Simulation summary

When Ta6FeAlGa (space group P-6) (-0.5% [0001] uniaxial strain) is calculated with DFT-PBEsol, the density of states N(E) averaged over approximately EF ± 0.2 eV is 0.615 states/eV per atom, the elastic strain energy is 0.120 meV atom⁻¹ and the σ_uniaxial (tensile > 0) is -0.604 GPa.

When hexagonal Mn3Sn (space group P63/mmc) is calculated with DFT-HSE06, the density of states N(E) averaged over approximately EF ± 0.2 eV is 0.468 states/eV per atom, the spin polarization near the Fermi level is -59.33 %, the G_VRH is 41.31 GPa, the E_Hill is 101.6 GPa, the stiffness matrix element C11 is 100.8 GPa and the stiffness matrix element C12 is 30.50 GPa.

When Nb7Pt (space group I4/mmm) (cell parameters taken from V7Pt) is calculated with DFT-r2SCAN, the density of states N(E) averaged over approximately EF ± 0.2 eV is 0.616 states/eV per atom.

We ran BLYP on Sc2GeO2 (space group I4/mmm) and found that its density of states N(E) averaged over approximately EF ± 0.2 eV is 0.281 states/eV per atom.

When a nanosheet of titanium diselenide (TiSe2) is calculated with DFT-PBEsol, the density of states N(E) averaged over approximately EF ± 0.2 eV is 0.337 states/eV per atom.

We ran DFT-r2SCAN on HfNbF6 (space group Fm-3m) ((111) in-plane biaxial strain of +0.5%) and found that its density of states N(E) averaged over approximately EF ± 0.2 eV is 1.344 states/eV per atom, its elastic strain energy is -0.034 meV atom⁻¹ and its mean in-plane normal stress in the tension-positive convention is -0.061 GPa.

We ran DFT-r2SCAN on Ti2Se3 (space group R-3m) and found that its density of states N(E) averaged over approximately EF ± 0.2 eV is 0.832 states/eV per atom.

When Sc4Pt3Zn (space group P4/mmm) (-0.8% biaxial strain in the (001) plane) is calculated with DFT-PBEsol, the density of states N(E) averaged over approximately EF ± 0.2 eV is 0.599 states/eV per atom and the mean in-plane normal stress in the tension-positive convention is -1.598 GPa.